Simulation summary

AM05 predicts that LaSr$_3$Pd [I4mm] has a volume of 42.5 Å³ per atom.

BEEF-vdW predicts that C$_{12}$H$_4$I$_4$Se$_2$S$_4$ [P-1] (pressurized to 4 GPa) has a volume of 16.0 Å³ per atom.

hybrid DFT (HSE06) predicts that La2ScTe [R-3m] has an elastic Debye temperature of 210.1 K.

DFT-PBEsol gives SrNi2Ga2 [P4/nmm] a formation energy of -0.39 eV per atom.

DFT (r2SCAN) predicts that Ti$_2$MoRuN$_4$ [P-6m2] has a density of states within about 0.2 eV of the Fermi level of 0.527 states/eV per atom.

MACE-MPA-0 (machine-learned potential) predicts that Cs$_4$Li$_2$PBi [Amm2] (remark: without LO-TO splitting) has a highest zone-center phonon of 481 cm⁻¹.

DFT (r2SCAN) gives W2CoNiAl4 [P4/mmm] a volume of 13.4 Å³ per atom.

DFT-PBEsol predicts that Co$_3$Pt [I4/mmm] has a lattice constant a of 3.608 Å, a lattice constant c of 14.40 Å, a density of 13.18 g/cm³ and a mean distance to the nearest neighbour of 2.547 Å.

vdW-DF predicts that KInPo [P2$_1$/m] (remark: doubtful: it includes the strain energy of another functional's geometry) has a formation energy of -0.65 eV per atom.

PET-OMAD-S (machine-learned potential) predicts that In$_3$GaTe$_3$Se [Cm] (ε_[010] = -1.5%, uniaxial) has an energy relative to the unstrained cell of 0.951 meV/atom and a uniaxial stress, positive in tension of -0.745 GPa.

PET-OMat-S (machine-learned potential) predicts that SnGe$_5$SeTe$_5$ [Cm] (ε_[001] = -3%, uniaxial) has an energy relative to the unstrained cell of 3.496 meV/atom and a uniaxial stress, positive in tension of -1.266 GPa.

DFT (r2SCAN) gives HfNi$_4$S$_4$ [I-42m] a volume of 16.4 Å³ per atom.

GW (G0W0@PBE) gives an isolated sheet of Sn$_2$SeTe a calculated smallest direct gap of 0.681 eV.

PBEsol+DMFT predicts that CuS [R3m] has a largest lasting moment of a d shell in the paramagnet of 0.014 μB, a largest instantaneous moment of a d shell of 0.411 μB and a mass enhancement of the quasiparticles of 1.006.

hybrid DFT (HSE06) gives IrMn [P4/mmm] (strained +2.4% in shear between [110] and [001]) (remark: doubtful) an energy relative to the unstrained cell of 2.986 meV/atom and a shear stress of 2.737 GPa.

DFT (r2SCAN) predicts that Mg$_2$Pt$_4$B [Cmmm] ((001) plane strained biaxially by -3%, remaining dimensions unchanged) has a density of states within about 0.2 eV of the Fermi level of 0.273 states/eV per atom, an energy relative to the unstrained cell of 40.41 meV/atom and a mean in-plane stress, positive in tension of -15.74 GPa.